DFT results

formula & symmetry & system & method & result \\
\hline
Ag7MnGaSn3Te4Se8 & P1 & - & r²SCAN+rVV10 & calculated density 5.87 g/cm³; energy above the lowest-energy combination of other phases 67 meV atom⁻¹; cohesive energy per atom 3.23 eV/atom \\
rhombohedral Ga$_2$Co$_5$As$_2$ & R$\bar{3}$m & - & r²SCAN & largest local moment 2.26 μ_B; volume magnetization μ$_{0M}$ 0.65 T; unsigned degree of spin polarisation at E$_F$ 63 %; FM stabilisation energy against the most favourable competing order 5 meV per magnetic atom \\
monoclinic Ta$_{18}$GdLi$_{17}$CO$_{35}$ & Cm & - & r²SCAN & E$_{form}$ -2.50 eV/atom \\
tetragonal Mg$_5$Ag$_4$Na$_6$Si$_5$O$_{20}$ & I$\bar{4}$ & - & r²SCAN+rVV10 & volume 12.5 Å³/atom \\
tetragonal ZnCdTe$_2$ & I$\bar{4}$2d & interstitial hydrogen (H$_{i}$) & r²SCAN, against HSE06's band edges & depth of the donor charge transition level from the CBM 0.71 eV; E$_A$ − E$_V$ 1.10 eV; depth of the defect's deepest level from the nearer band edge 0.71 eV; defect formation energy of interstitial hydrogen in the +1 charge state for E$_F$ at the top of the valence band 1.09 eV \\
monoclinic Na$_3$B$_4$C$_{32}$ & P2/m & - & r²SCAN & E$_{form}$ -0.04 eV/atom \\
PbHfO4 & P2/c & - & r²SCAN & bulk modulus B$_0$ 162 GPa \\
trigonal TiCaTeO$_6$ & P312 & - & r²SCAN+rVV10 & calculated density 4.54 g/cm³; energy above the lowest-energy combination of other phases -26 meV atom⁻¹; cohesive energy per atom 5.47 eV/atom \\
hexagonal Zr$_2$N$_2$Te & P6$_3$/mmc & - & r²SCAN & calculated density 6.70 g/cm³; energy above the lowest-energy combination of other phases -65 meV atom⁻¹; cohesive energy per atom 6.29 eV/atom; total density of states (TDOS) at E$_F$ 0.09 per eV per atom \\
tetragonal BeNi$_4$Ta (118) & I4/mmm & nonmagnetic calculation & r²SCAN & surface energy 2.64 J m-2 \\
TaNCl2 & C2/m & - & r²SCAN+rVV10 & E$_{form}$ -1.46 eV/atom \\
trigonal Ta$_2$Ba$_4$S$_9$ & P321 & - & r²SCAN & E$_{form}$ -1.91 eV/atom \\
monoclinic ScMg$_2$SbN$_4$ & C2/c & - & HSE & computed smallest direct gap 3.37 eV; computed band gap in the presence of spin-orbit coupling 3.37 eV \\
orthorhombic IrHfSi & Pnma & - & r²SCAN & bulk modulus B$_0$ 228 GPa \\
tetragonal NiFeB & P4/mbm & - & r²SCAN & E$_{form}$ -0.20 eV/atom \\
tetragonal Hf$_2$Cu$_7$Ba$_{16}$Te$_7$O$_{48}$ & P4/mmm & - & r²SCAN+U & largest local moment 0.73 μ_B; volume magnetization μ$_{0M}$ 0.00 T; FM stabilisation energy against the most favourable competing order -11.5 meV per magnetic atom \\